Computed values

Q: What does DFT-PBEsol give for InSc2AlN4 (P-4m2)?
A: The softest optical mode frequency at q = 0 (negative if unstable) is 101.6 cm-1.

Q: What does DFT-r2SCAN give for MgBe2P2 (P-3m1)?
A: The softest optical mode frequency at q = 0 (negative if unstable) is 171.7 cm-1, the direction-averaged optical dielectric constant is 8.630, the mean long-wavelength refractive index is 2.938 and the ne − no is 0.024.

Task: estimate the PET-OMAD-S (machine-learned potential) result for In2AsSb (P3m1) (at p = 1.5 GPa).
Answer: softest optical mode frequency at q = 0 (negative if unstable) 32.12 cm-1

Task: estimate the DFT-PBEsol result for defect chalcopyrite cadmium thioaluminate.
Answer: softest optical mode frequency at q = 0 (negative if unstable) 87.10 cm-1, direction-averaged optical dielectric constant 5.304, mean long-wavelength refractive index 2.303 and ne − no -0.027

Task: estimate the r²SCAN+D3(BJ)-ATM result for Mo4Se5Te3 (Pm) (under biaxial strain of -1.5% in the (001) plane).
Answer: softest optical mode frequency at q = 0 (negative if unstable) 22.25 cm-1

Task: estimate the DFT (LDA) result for NaCuSe (P4/nmm) (+2% strain along the [110] axis, no transverse cell relaxation).
Answer: softest optical mode frequency at q = 0 (negative if unstable) 50.35 cm-1

Task: estimate the DFT-r2SCAN result for In2AlAs3 (I-4m2) (-1% strain applied along the [110] axis).
Answer: softest optical mode frequency at q = 0 (negative if unstable) 53.69 cm-1

Task: estimate the DFT-PBE result for InSbPAs (Pmm2) (remark: doubtful: it relaxed to a cell whose proportions differ from the given one's by over 8%).
Answer: softest optical mode frequency at q = 0 (negative if unstable) 59.34 cm-1

Task: estimate the PET-OMat-S (machine-learned potential) result for PtPdGe2 (P21/m).
Answer: softest optical mode frequency at q = 0 (negative if unstable) 60.21 cm-1

Task: estimate the DFT-PBEsol result for zinc-blende SnSi (under biaxial strain of -1.5% in the (111) plane).
Answer: softest optical mode frequency at q = 0 (negative if unstable) 348.5 cm-1

Q: What does DFT-PBEsol give for a sheet of GeSe?
A: The softest optical mode frequency at q = 0 (negative if unstable) is 190.2 cm-1.

Q: What does r²SCAN+D3(BJ)-ATM give for La4N2O3 (Pnnm)?
A: The softest optical mode frequency at q = 0 (negative if unstable) is 26.32 cm-1.

Task: estimate the DFT (LDA) result for marcasite-type OsAs2 (under biaxial strain of +0.5% in the (010) plane).
Answer: softest optical mode frequency at q = 0 (negative if unstable) 128.2 cm-1

Task: estimate the PBEsol+SOC result for zirconia (P42/nmc).
Answer: softest optical mode frequency at q = 0 (negative if unstable) 114.9 cm-1

Q: What does revPBE+D3(BJ) give for AuSbS2 (P4mm)?
A: The softest optical mode frequency at q = 0 (negative if unstable) is 62.40 cm-1.

Task: estimate the DFT (LDA) result for Sn2SSe (R-3m).
Answer: softest optical mode frequency at q = 0 (negative if unstable) 39.00 cm-1

Task: estimate the DFT-PBE result for rutile titanium dioxide (+2% strain applied along the [001] axis).
Answer: softest optical mode frequency at q = 0 (negative if unstable) -139.4 cm-1, direction-averaged optical dielectric constant 8.090 and mean long-wavelength refractive index 2.844
When unstrained TiO2 (rutile, P42/mnm) is measured, the electronic permittivity is 7.37 (weighted mean over directions) and the refractive index is 2.58 (single crystal, at 633 nm).

Task: estimate the PET-MAD-S 1.6 (machine-learned potential) result for t-hafnium oxide (-3.6% (100) biaxial strain, out-of-plane dimension fixed).
Answer: softest optical mode frequency at q = 0 (negative if unstable) 112.5 cm-1

Task: estimate the DFT-PBE result for MnAu2 (I4/mmm) (at 15 GPa).
Answer: softest optical mode frequency at q = 0 (negative if unstable) 129.8 cm-1

Task: estimate the PET-OMat-S (machine-learned potential) result for tetragonal NbRu (at p = 6 GPa).
Answer: softest optical mode frequency at q = 0 (negative if unstable) 157.5 cm-1

Q: What does PET-OMAD-S+D3(BJ) (machine-learned potential) give for a 2D form of platinum diselenide?
A: The softest optical mode frequency at q = 0 (negative if unstable) is 179.0 cm-1.

Task: estimate the SevenNet-0 (machine-learned potential) result for SmMn2AlAs (I4mm).
Answer: softest optical mode frequency at q = 0 (negative if unstable) 103.5 cm-1

Q: What does Stillinger-Weber (force field) give for HgZn3S4 (Pm) (under biaxial strain of +3% in the (010) plane)?
A: The softest optical mode frequency at q = 0 (negative if unstable) is 65.52 cm-1.

Q: What does DFT (LDA) give for SrTiO3 (Pm-3m) (at 20 GPa)?
A: The softest optical mode frequency at q = 0 (negative if unstable) is 145.1 cm-1, the direction-averaged optical dielectric constant is 6.138, the mean long-wavelength refractive index is 2.478 and the ne − no is 0.000.
Measurements on SrTiO3 (Pm-3m) at ambient pressure find an electronic permittivity of 6.1 (from refractive index squared) and a refractive index of 2.417 (at 580 nm). Measurements on SrTiO3 (phase not stated) at ambient pressure find a size of the birefringence of 0.0024 (single crystal, fully 18O-substituted, approximate low-temperature maximum, under 1.40 kV/cm along [110], rotating analyzer).